Ga5P3As2 [Cm] | PBEsol | orientationally averaged effective hole mass (harmonic average): 0.172 m₀ | arithmetic mean of the Voigt and Reuss shear moduli: 48.99 GPa | Young's modulus (Voigt–Reuss–Hill average): 121.6 GPa | ν$_{H}$: 0.241 | Vickers hardness predicted by an empirical model: 7.397 GPa
Co$_{2}$Rh$_{3}$Ru$_{3}$(11-20) slab [No. 166], 6.6 Å thick | r2SCAN | density of electronic states g(E) within roughly 0.2 eV on either side of the Fermi level: 1.158 states/eV per atom | spin polarisation in the vicinity of the Fermi level: -10.56 % | maximum site-projected spin moment: 2.146 Bohr magnetons
Ti$_{5}$Mg [No. 187] | r2SCAN | density of electronic states g(E) within roughly 0.2 eV on either side of the Fermi level: 0.870 states/eV per atom
Al$_{2}$NP(010) slab [No. 8], 8.7 Å thick | HISS | calculated direct band gap: 2.379 eV
CuPd$_{2}$Zr [No. 139] | r2SCAN+rVV10 | ΔH$_{f}$: -0.63 eV/atom
Zn$_{2}$HgCd$_{2}$Se$_{5}$(11-20) slab [No. 160], 8.3 Å thick | HISS | calculated direct band gap: 2.454 eV
W$_{2}$S$_{2}$SeTe [No. 156], $\mathrm{V_{S}}^{×}$ defect (site 3 of 4), 36 atoms/cell | HSE06 (remark: doubtful: the run may have ended in a false, metastable or unconverged electronic or spin state) | calculated E$_{gap}$ (HOMO-LUMO): 0.096 eV
Bi$_{7}$SbP$_{6}$Se$_{2}$ [No. 8] | HSE06 | density of electronic states g(E) within roughly 0.4 eV on either side of the Fermi level: 0.289 states/eV per atom | mixing energy relative to Bi$_{4}$P$_{3}$Se and Sb$_{4}$P$_{3}$Se in the Pm structure: 1.402 meV/atom
Re2SSeTe2 [P-1], free-standing 2D crystal, 1 layer thick | LDA | ionization energy: 5.18 eV
ZnAg11Nb4S16 [I-42m] | r2SCAN | maximum site-projected spin moment: 0.286 Bohr magnetons
Al$_{4}$GaPt [No. 70], $\mathrm{Al_{Ga}}^{×}$ defect, 24 atoms/cell | r2SCAN | density of electronic states g(E) within roughly 0.4 eV on either side of the Fermi level: 0.235 states/eV per atom
TiZrHf$_{3}$N$_{5}$ [No. 160] | PBEsol | density of electronic states g(E) within roughly 0.4 eV on either side of the Fermi level: 0.322 states/eV per atom
AlGa$_{3}$Sb$_{4}$ [No. 38] | r2SCAN+D4 | calculated widest DOS gap near the Fermi level E$_{F}$: 0.534 eV | calculated E$_{gap}$ (HOMO-LUMO): 0.534 eV
GaIn$_{5}$As$_{4}$Sb$_{2}$ [No. 156], $\mathrm{Ge_{As}}$ defect (site 1 of 4), 1/12 substitution | PET-OMat-S (machine-learned potential) | ΔE$_{sub}$: 0.90 eV
BiAgNi$_{6}$ [No. 123] | SOGGA | ΔH$_{f}$: 0.16 eV/atom
SnSi$_{2}$ [No. 10], $\mathrm{N_{Si}}$ defect (site 2 of 4), 1/16 substitution | PBE0 (remark: doubtful) | M$_{tot}$ per cell: 0.500 Bohr magnetons | maximum site-projected spin moment: 0.218 Bohr magnetons